Computed values

## rhombohedral Ag2Cu3Al2 (No. 160), neutral aluminum vacancy (next to 6 Al and 6 Cu), pure-element reservoirs, 28-atom supercell
PBEsol results
energy of formation: 1.37 eV

## rhombohedral TiZn6 (No. 166), neutral titanium-on-zinc antisite (next to 3 Ti and 8 Zn), 28-atom simulation cell, Zn-rich chemical potentials
HSE06 results
remark: doubtful: it includes the strain energy of another functional's geometry
energy of formation: 1.49 eV

## MnCuZn6 (P4/mmm), neutral Cu vacancy, 32-atom cell, from the pure elements
PBEsol results
energy of formation: 0.71 eV

## InGaAl2N4 (Amm2), neutral In vacancy, 32-atom cell, from the pure elements
LDA results
remark: doubtful: it includes the strain energy of another functional's geometry
energy of formation: 6.20 eV

## monoclinic LiSb3O8 (No. 14), neutral lithium vacancy, pure-element reservoirs, 48-atom supercell
MACE-MPA-0 (machine-learned potential) results
energy of formation: 5.28 eV

## tetragonal Be12W (No. 139), neutral tungsten vacancy, 52-atom simulation cell, Be-rich chemical potentials
revTPSS results
remark: doubtful: it includes the strain energy of another functional's geometry
energy of formation: 1.98 eV

## triclinic CuAl7 (No. 1), neutral aluminum vacancy (next to 10 Al and 2 Cu), 32-atom simulation cell, Al-rich chemical potentials
PET-MAD-S 1.6 (machine-learned potential) results
energy of formation: 0.76 eV

## monoclinic BaLaNiBiO6 (No. 8), neutral oxygen vacancy (site 2 of 4), pure-element reservoirs, 30-atom supercell
HSE06 results
remark: doubtful: it includes the strain energy of another functional's geometry
energy of formation: 0.22 eV

## tetragonal Au2In3Sn (No. 115), neutral indium vacancy (site 1 of 3), pure-element reservoirs, 24-atom supercell
r2SCAN results
remark: doubtful
energy of formation: 0.65 eV

## La2NiS (Cmcm), neutral La vacancy (7-fold site), 32-atom cell, from the pure elements
r2SCAN results
energy of formation: 2.86 eV

## tetragonal SrCaAg (No. 107), neutral strontium vacancy, pure-element reservoirs, 27-atom supercell
HSE06 results
remark: doubtful: it includes the strain energy of another functional's geometry
energy of formation: 0.94 eV

## Ta5Ti3C8 (C222), neutral C vacancy (site 3 of 3), 32-atom cell, from the pure elements
HSE06 results
remark: doubtful: it includes the strain energy of another functional's geometry
energy of formation: 0.71 eV

## rhombohedral Na2LiIrCl6 (No. 146), neutral iridium vacancy, pure-element reservoirs, 40-atom supercell
PET-OMat-S (machine-learned potential) results
energy of formation: 2.79 eV

## monoclinic Co5Ni2Al5 (No. 5), neutral cobalt vacancy (next to 2 Al, 8 Co and 2 Ni), pure-element reservoirs, 36-atom supercell
r2SCAN results
remark: doubtful: it includes the strain energy of another functional's geometry
energy of formation: 1.26 eV

## tetragonal BaZn3Ga (No. 107), neutral native zinc interstitial, pure-element reservoirs, 25-atom supercell
PET-OMat-S (machine-learned potential) results
remark: doubtful: it relaxed to a cell whose proportions differ from the given one's by over 8%
energy of formation: 1.05 eV

## InGaS2 (I4/mcm), neutral S vacancy, 32-atom cell, from the pure elements
PET-OMat-S (machine-learned potential) results
energy of formation: 2.21 eV